First-principles data

Compound & Method & Computed direct gap E$_g$,dir [eV] \\
\hline
reidite (ZrSiO$_4$) & HSE06 & 6.110 \\